Simulation summary

formula & case & method & mean anion shift relative to the cation sublattice [angstrom] & path-averaged dynamical charge of the anion [e] \\
\hline
polar orthorhombic (Pca21) HfO2 with Gd on 6.25% of the cation sites and F on 3.12% of the anion sites & stress-free, one quasi-random Hf30Gd2O62F2 cell, uniform polarization reversal with oxygen crossing the cation planes, through Pbcm & r2SCAN+rVV10 & 0.708 & -1.98 \\
Ca and Ge co-doped wurtzite AlN (16.7% and 16.7% of cation sites, respectively) & stress-free, one quasi-random Al32Ca8Ge8N48 cell, uniform polarization reversal through the layered hexagonal structure & r2SCAN+rVV10 & 1.204 & -3.00 \\
Sr-doped polar orthorhombic (Pca2_1) Hf0.5Zr0.5O2 with Sr on 3.12% of cation sites, compensating vacancies on 1.56% and uncompensated vacancies on 1.56% of the O sites & stress-free, one quasi-random Zr16Hf15SrO62 cell, uniform polarization reversal through the tetragonal structure & r2SCAN+rVV10 & 0.525 & -1.98 \\
polar Pca2₁ phase of Hf0.5Zr0.5O2 with 3.12 cat.% Mg and 3.12 cat.% W & stress-free, one quasi-random Hf15Zr15MgWO64 cell, uniform polarization reversal with the polar and spacer layers swapping roles & r2SCAN+rVV10 & 0.561 & -1.97 \\
Ca and Si co-doped wurtzite AlN (16.7% and 16.7% of cation sites, respectively) & (0001) film at 0% biaxial strain, one quasi-random Al32Ca8Si8N48 cell, uniform polarization reversal through the layered hexagonal structure & r2SCAN+rVV10 & 1.180 & -3.00 \\
polar orthorhombic (Pca21) HfO2 with Gd on 6.25% of the cation sites and compensating vacancies on 1.56% of the O sites & (111) film at +2% biaxial strain, one quasi-random Hf30Gd2O63 cell, uniform polarization reversal with oxygen crossing the cation planes, through Pbcm & r2SCAN+rVV10 & 0.751 & -2.04 \\
vacancy-compensated Sr-doped Pca2₁ Hf0.5Zr0.5O2, Sr on 3.12% of cation sites and vacancies on 1.56% of O sites & (001) film at -2% biaxial strain, one quasi-random Zr16Hf15SrO63 cell, uniform polarization reversal with the polar and spacer layers swapping roles & r2SCAN+rVV10 & 0.565 & -2.04 \\
polar orthorhombic (Pca21) ZrO2 & (011) film at -3% biaxial strain, uniform polarization reversal with the polar and spacer layers swapping roles & r2SCAN+rVV10 & 0.609 & -2.01 \\
vacancy-compensated Ga-doped Pca2₁ Hf0.5Zr0.5O2, Ga on 12.5% of cation sites and vacancies on 3.12% of O sites & (001) film at -2% biaxial strain, one quasi-random Hf14Zr14Ga4O62 cell, uniform polarization reversal with the polar and spacer layers swapping roles & r2SCAN+rVV10 & 0.469 & -2.02 \\
Sn-doped wurtzite ZnO with Sn on 2.08% of cation sites and charge-compensating vacancies on 2.08% of cation sites & stress-free, one quasi-random Zn46SnO48 cell, uniform polarization reversal through the layered hexagonal structure & r2SCAN+rVV10 & 1.187 & -1.99 \\
vacancy-compensated Lu-doped Pca2₁ Hf0.5Zr0.5O2, Lu on 6.25% of cation sites and vacancies on 1.56% of O sites & (111) film at +2% biaxial strain, one quasi-random Hf15Zr15Lu2O63 cell, uniform polarization reversal with oxygen crossing the cation planes, through Pbcm & r2SCAN+rVV10 & 0.754 & -2.02 \\
wurtzite AlN with Li on 4.17% of the cation sites and P on 4.17% of the cation sites & stress-free, one quasi-random Al44Li2P2N48 cell, uniform polarization reversal through the layered hexagonal structure & r2SCAN+rVV10 & 1.175 & -2.98 \\
polar Pca2₁ phase of Hf0.5Zr0.5O2 with 3.12 cat.% Y and 3.12 cat.% P & stress-free, one quasi-random Hf15Zr15YPO64 cell, uniform polarization reversal through the tetragonal structure & r2SCAN+rVV10 & 0.458 & -1.93 \\
polar Pca2₁ phase of Hf0.5Zr0.5O2 with 6.25 cat.% Sn & (001) film at +2% biaxial strain, one quasi-random Hf15Zr15Sn2O64 cell, uniform polarization reversal with the polar and spacer layers swapping roles & r2SCAN+rVV10 & 0.491 & -1.86 \\
polar orthorhombic (Pca21) Hf0.5Zr0.5O2 with Sc on 12.5% of the cation sites and Mo on 6.25% of the cation sites & stress-free, one quasi-random Hf13Zr13Sc4Mo2O64 cell, uniform polarization reversal with the polar and spacer layers swapping roles & r2SCAN+rVV10 & 0.517 & -1.95 \\
polar orthorhombic (Pca21) ZrO2 with Al on 3.12% of the cation sites and V on 3.12% of the cation sites & stress-free, one quasi-random Zr30AlVO64 cell, uniform polarization reversal through the tetragonal structure & r2SCAN+rVV10 & 0.496 & -1.95 \\
polar Pca2₁ phase of Hf0.5Zr0.5O2 with 12.5 cat.% Ce & (001) film at +2% biaxial strain, one quasi-random Hf14Zr14Ce4O64 cell, uniform polarization reversal with oxygen crossing the cation planes, through Pbcm & r2SCAN+rVV10 & 0.776 & -2.10 \\
substoichiometric polar Pca2_1 Hf0.5Zr0.5O2 with uncompensated oxygen vacancies occupying 1.56% of the O sublattice & (001) film at +2% biaxial strain, one quasi-random Hf16Zr16O63 cell, uniform polarization reversal with the polar and spacer layers swapping roles & r2SCAN+rVV10 & 0.536 & -1.90 \\
non-centrosymmetric orthorhombic Pca21 HfO2 with Se on 3.12% of the anion positions & stress-free, Hf32O62Se2 cell, uniform polarization reversal with the polar and spacer layers swapping roles & r2SCAN+rVV10 & 0.625 & -1.94 \\
polar orthorhombic (Pca21) HfO2 with La on 6.25% of the cation sites and Nb on 6.25% of the cation sites & (001) film at 0% biaxial strain, one quasi-random Hf28La2Nb2O64 cell, uniform polarization reversal through the tetragonal structure & r2SCAN+rVV10 & 0.558 & -1.96 \\
wurtzite GaN with Be on 12.5% of the cation sites and Si on 12.5% of the cation sites & stress-free, one quasi-random Ga36Be6Si6N48 cell, uniform polarization reversal through the layered hexagonal structure & r2SCAN+rVV10 & 1.239 & -2.98 \\
polar Pca2₁ phase of HfO2 with 12.5 cat.% Y and 6.25 cat.% Mo & stress-free, one quasi-random Hf26Y4Mo2O64 cell, uniform polarization reversal with oxygen crossing the cation planes, through Pbcm & r2SCAN+rVV10 & 0.737 & -2.05 \\
polar orthorhombic (Pca21) Hf0.5Zr0.5O2 with Ca on 6.25% of the cation sites and compensating vacancies on 3.12% of the O sites & (111) film at -2% biaxial strain, one quasi-random Hf15Zr15Ca2O62 cell, uniform polarization reversal with oxygen crossing the cation planes, through Pbcm & r2SCAN+rVV10 & 0.679 & -1.99 \\
hexagonal wurtzite Al0.67Sc0.33N with 4.17% anion-site P doping & stress-free, one quasi-random Al32Sc16P2N46 cell, uniform polarization reversal through the layered hexagonal structure & r2SCAN+rVV10 & 1.078 & -2.99 \\